Computed values

Sr6RhPt [Amm2]
functional: r2SCAN+rVV10
absorption of a small sphere in water (400 to 700 nm): 36 μm²/μm³
absorption of a small sphere in water (700 to 1350 nm): 8.1 μm²/μm³

La<sub>3</sub>HfSb<sub>5</sub> [P6<sub>3</sub>/mcm, #193]
functional: r2SCAN+rVV10
absorption of a small sphere in water (400 to 700 nm): 12 μm²/μm³
absorption of a small sphere in water (700 to 1350 nm): 4.6 μm²/μm³